Calculated properties

hexagonal BeRbSb [P6₃/mmc, hexagonal] / r2SCAN / formation energy from the elements: -0.34 eV atom⁻¹
trigonal F₄N₂SrTh₂ [P3̄m1, trigonal] / r2SCAN / ε_s: 14.5
tetragonal B₁₀C₂KNa [I4mm, tetragonal] / GW (G0W0 from r2SCAN) / computed E_gap: 2.24 eV
hexagonal C₂Lu₄PbSb [P6̄m2, hexagonal], wavelength: 633, thickness: 10 / r2SCAN+rVV10 / metric chroma (C*): 6 / solar absorptance of a flat surface: 46 % / daylight transmittance at a film thickness of 10 nm: 33 % / spectral bandwidth of optical hyperbolicity: 0.32 eV / variation of reflectance R with polarisation at 633 nm: 21 points